[PET-OMat-S (machine-learned potential)] Al4PAs3 in Pmn2_1, neutral As vacancy defect (Vac_As) (site 3 of 3), supercell size: 32 atoms, reference: pure elements: formation energy = 3.64 eV
[PBEsol] CaSc2SiN4 in Cmcm, neutral Sc vacancy defect (Vac_Sc), supercell size: 48 atoms, reference: pure elements (remark: doubtful): formation energy = 9.93 eV
[HSE06] Ni9Sn2Sb in I4/mmm, neutral Ni vacancy defect (Vac_Ni) (site 2 of 4), supercell size: 48 atoms, reference: pure elements (remark: doubtful: it includes the strain energy of another functional's geometry): formation energy = 0.70 eV
[PBEsol] YPt3P in Pm, neutral Pt vacancy defect (Vac_Pt) (12-fold site), supercell size: 30 atoms, reference: pure elements: formation energy = 1.89 eV
[PBEsol] SrYCr2O8 in I-4m2, neutral Cr vacancy (site 1 of 2), 36-atom cell, from the pure elements: formation energy = 11.96 eV
[PBEsol] FePd7 in I4/mmm, neutral antisite Fe on the Pd sublattice (Fe_Pd) (next to 4 Fe and 8 Pd), 32-atom supercell, Fe-rich conditions: formation energy = -0.19 eV
[HSE06] CaPd2Au10 in P-1, neutral Au vacancy (10-fold site), 26-atom cell, from the pure elements (remark: doubtful: it includes the strain energy of another functional's geometry): formation energy = 0.83 eV
[BEEF-vdW] MoRh2Co in I4/mmm, neutral Rh vacancy defect (Vac_Rh), supercell size: 32 atoms, reference: pure elements (remark: doubtful: it includes the strain energy of another functional's geometry): formation energy = 2.53 eV
[HSE06] LiCaGaF6 in P312, neutral F vacancy defect (Vac_F), supercell size: 27 atoms, reference: pure elements: formation energy = 5.98 eV
[PBEsol] ScTiSnN in P63mc, neutral Ti vacancy, 32-atom cell, from the pure elements: formation energy = 2.74 eV
[mBEEF] Ga3AlP2Sb2 in Cmm2, neutral Ga vacancy defect (Vac_Ga) (site 1 of 2), supercell size: 32 atoms, reference: pure elements (remark: doubtful: it includes the strain energy of another functional's geometry): formation energy = 2.73 eV
[PBEsol] La2RhBi4 in P-4m2, neutral Bi vacancy defect (Vac_Bi) (site 1 of 3), supercell size: 28 atoms, reference: pure elements: formation energy = 1.13 eV
[TM] Pd5Si in Cmcm, neutral Si vacancy defect (Vac_Si), 36-atom supercell, Si-rich conditions (remark: doubtful: it includes the strain energy of another functional's geometry): formation energy = 3.05 eV
[r2SCAN] TaW3S4Se4 in Imm2, neutral W vacancy defect (Vac_W) (next to 4 S and 2 Se), supercell size: 24 atoms, reference: pure elements (remark: doubtful: it includes the strain energy of another functional's geometry): formation energy = 4.36 eV
[MACE-MPA-0 (machine-learned potential)] NiAu5Cu6 in Cmmm, neutral Au vacancy defect (Vac_Au) (site 3 of 3), supercell size: 36 atoms, reference: pure elements: formation energy = 0.88 eV
[LAK] TiPdPb in F-43m, neutral antisite Pb on the Pd sublattice (Pb_Pd), supercell size: 24 atoms, reference: pure elements (remark: doubtful: it includes the strain energy of another functional's geometry): formation energy = 5.12 eV
[r²SCAN+D3(BJ)] TaSn2SSe5 in P3m1, neutral S-on-Se antisite (site 5 of 5), 36-atom cell, from the pure elements: formation energy = -0.38 eV
[PBEsol] InGa2P2Sb in Cm, neutral antisite In on the Ga sublattice (In_Ga) (next to 2 P and 2 Sb), supercell size: 36 atoms, reference: pure elements: formation energy = 0.48 eV
[HSE06] Ca3Au9Sn2 in C2/m, neutral interstitial He (He_i), supercell size: 28 atoms, reference: pure elements (remark: doubtful: it includes the strain energy of another functional's geometry): formation energy = 1.24 eV
[r2SCAN] ScAu4Zn3 in P4/mmm, neutral antisite Sc on the Zn sublattice (Sc_Zn) (site 1 of 3), supercell size: 32 atoms, reference: pure elements: formation energy = -0.36 eV
[BEEF-vdW] Ta3W3Mo in Cm, neutral Mo vacancy defect (Vac_Mo), supercell size: 28 atoms, reference: pure elements (remark: doubtful: it includes the strain energy of another functional's geometry): formation energy = 3.85 eV
[HSE06] La6BiAs3Te2 in P-1, neutral Te-on-As antisite (site 2 of 2), 36-atom cell, from the pure elements (remark: doubtful: it includes the strain energy of another functional's geometry): formation energy = 0.10 eV
[HSE06] Y3Sc2InN6 in P4mm, neutral antisite Y on the In sublattice (Y_In), supercell size: 48 atoms, reference: pure elements (remark: doubtful: it includes the strain energy of another functional's geometry): formation energy = -4.28 eV
[PET-OMat-S (machine-learned potential)] Sr2RhPt3Si4 in P-4m2, neutral native Rh interstitial (Rh_i), supercell size: 30 atoms, reference: pure elements: formation energy = 1.78 eV
[r2SCAN] ZrCu5Al7 in C2, neutral antisite Al on the Cu sublattice (Al_Cu) (next to 6 Al and 4 Cu), supercell size: 26 atoms, reference: pure elements: formation energy = 0.61 eV
[PET-OMat-S (machine-learned potential)] Zr4GaC2 in Cmcm, neutral antisite Zr on the Ga sublattice (Zr_Ga), supercell size: 42 atoms, reference: pure elements: formation energy = 3.12 eV
[r2SCAN] LaScZn2 in P4/mmm, neutral native Zn interstitial (Zn_i), supercell size: 32 atoms, reference: pure elements: formation energy = 1.50 eV
[rSCAN] Mg6La2Si3 in P31m, neutral La vacancy defect (Vac_La), supercell size: 66 atoms, reference: pure elements (remark: doubtful: it includes the strain energy of another functional's geometry): formation energy = 3.81 eV
[SOGGA11] Ti3Rh2NiGaAl2 in Amm2, neutral Ti vacancy defect (Vac_Ti) (site 2 of 2), supercell size: 27 atoms, reference: pure elements (remark: doubtful: it includes the strain energy of another functional's geometry): formation energy = 2.48 eV
[r2SCAN] Ti4Cu3Al in P4mm, neutral Cu vacancy (site 3 of 3), 32-atom cell, from the pure elements: formation energy = 1.26 eV
[PBEsol] ScRhPtZn in F-43m, neutral Pt vacancy defect (Vac_Pt), supercell size: 32 atoms, reference: pure elements: formation energy = 2.04 eV
[SevenNet-0 (machine-learned potential)] WTiMo2Se8 in Pmm2, neutral Se vacancy defect (Vac_Se) (next to 2 Mo and 1 Ti), supercell size: 24 atoms, reference: pure elements (remark: doubtful: it includes the strain energy of another functional's geometry): formation energy = 1.91 eV